ωB97M-V/SMD//B3LYP-D4 run on the intermediate in the aqueous cleavage of the B-F bond of [B(OH)F2-F]⁻ by acid hydrolysis with H3O⁺, 3 further explicit waters, etchant at 1 mol/L, dissociative path; at this point: with the bond broken and nothing in its place finished: B-F Wiberg bond order (bond to the leaving group) = 0.09, q_IAO(central B) = 1.12 e, IAO atomic charge on the departing F atom = -0.56 e
PBEsol ΔSCF on r²SCAN+rVV10 geometries run on Si(100)-(2×1), with one H on each dimer atom, surface Si atom (bonded to H and 2 Si, and to Br of the adsorbate; level with the adsorbate-free surface's top heavy atom; one of 2 alike) beside reacted Br2 (split into 2 × Br (on Si)), coverage 0.85 per nm² (remark: its lab check passed, but had no case like this; other products may be lower) finished: BE(Si 2p3/2) relative to E_vac of the surface prior to adsorption (single-line experimental calibration) = 104.83 eV, E_B(Si 2p3/2) − E_B(substrate Si 2p3/2) = 0.84 eV
transition-state theory on HSE06-D3(BJ)//r²SCAN+rVV10 with a CCSD(T) cluster correction run on α-quartz SiO2(0001) with 9.7 F per nm², etch step (*O)SiF3 + FNO(g) → *ONO + SiF4(g) (FNO breaking the last Si-O back bond; once the site has reacted with 1 HF), 1.44 nm² cell (remark: r2SCAN+rVV10 missed its lab check on barriers; a lower path may exist) finished: log₁₀ of the barrier-crossing rate (s⁻¹ per free site) from the gas phase at 25 °C and 1 Torr = -16.8, log₁₀ of the barrier-crossing rate (s⁻¹ per free site) from the gas phase at 250 °C and 1 Torr = -9.6, log₁₀ of the barrier-crossing rate (s⁻¹ per free site) from the gas phase at 600 °C and 1 Torr = -5.6, log10 of the rate constant in s⁻¹ for passage from the adsorbed state through the TS at 25 °C = -8.1
LDA run on Pca2₁ Hf₀.₅Zr₀.₅O₂ with 6.25% Gd on cation sites, compensated by vacancies on 1.56% of O sites, film orientation (111), biaxial strain 0%, alloy model: one Hf₁₅Zr₁₅Gd₂O₆₃ SQS, domain state: single, tensor axes: 1 = long axis, 3 = P direction from the fluorite reference (remark: not checked against measurements) finished: out-of-plane d33,f of a substrate-clamped film = -1.80 pm/V
rev-vdW-DF2 run on SiH₃SiH/C54-TiSi₂(131) (Si/Ti-terminated, axis convention a < b < c) (remark: an adsorbate has partly split) finished: net QTAIM charge on the adsorbate = -0.76 e, ΔΦ (after minus before adsorption) at one adsorbate per 1.11 nm² = 0.10 eV, top harmonic vibrational frequency of the adsorbed species = 2123 1/cm
ωB97M-V//ωB97X-D3(BJ) run on gaseous B(OH2), name: aquaboron (remark: the neutral has a lower form) finished: ΔE for cation relaxation from the neutral equilibrium structure = -0.26 eV
r²SCAN run on heavily doped GaAs (F-43m) with 1.56% substitution of Ga by Si ([Si] = 3.4×10²⁰ cm⁻³), neutral dopants on a regular lattice, r2SCAN cell of the dopant-free crystal (remark: not checked against measurements) finished: SOC-induced change in E_F − E_CBM (undoped host, rigid-band approximation, same electron concentration) = -0.001 eV
harmonic transition-state theory on rev-vdW-DF2 run on CH₂CHCCH* ⟶ CHCHCCH* + H* at the Si-terminated (011) facet of IrSi (lattice constants b < a < c) (remark: this method missed its lab check on barriers) finished: decadic logarithm of the forward rate coefficient in s⁻¹ at 200 °C = 6.6, decadic logarithm of the forward rate coefficient in s⁻¹ at 300 °C = 7.8, decadic logarithm of the forward rate coefficient in s⁻¹ at 400 °C = 8.6, log10 of the backward rate constant in site⁻¹ s⁻¹ at 300 °C and unit coverages = 7.8, base-10 logarithm of the reactive sticking coefficient at 300 °C = 0.0